DFT results

DFT-PBEsol gives a single Ru adatom on the Mo(110) surface whose outermost layer is one-quarter Co (remark: the added element's arrangement is assumed) a nearest Co neighbor distance at the minimum-energy binding site of 2.34 angstrom, a Δz from the clean surface's topmost atom, at the most stable binding site of 1.47 angstrom, a Bader charge at the most stable site of -0.49 e and a magnitude of the adatom's Hirshfeld magnetic moment (spin only) at the lowest-energy site of 0.14 μB.
RPBE gives a single Ru adatom on the Co(0001) surface whose outermost layer is one-quarter Pd (remark: the added element's arrangement is assumed) a minimum adatom–Co distance at the TS of the lowest-barrier hop of 2.23 angstrom, a transition-state height above the clean surface's topmost atom, for the lowest-barrier hop of 1.60 angstrom, a net atomic charge from Bader analysis at the saddle of the easiest hop of 0.04 e and a magnitude of the adatom's Hirshfeld spin moment at the transition state of the lowest-barrier hop of 2.38 μB.